Crystal	Space group	Method	Result
rhombohedral ordered Hg$_{0.5}$Zn$_{0.5}$Se	R3m	AFQMC on cohesion (with the RPA's size correction)	auxiliary-field QMC cohesive energy E$_{coh}$ 2.33 eV atom⁻¹; fraction of the cohesive energy due to electron correlation 49 %
Zr3TiOs3Si2	P-62m	r2SCAN	heat of formation -0.77 eV atom⁻¹
V2RuAg	P4/nmm	r2SCAN	mass density 8.77 g cm⁻³; energy above the convex hull of competing phases 190 meV/atom; E$_{coh}$ per atom 4.72 eV atom⁻¹; electronic DOS g(E$_{F}$) 0.58 per eV per atom
orthorhombic LaHf$_{4}$Mo$_{2}$	Immm	r2SCAN	volume per atom 22.5 Å3/atom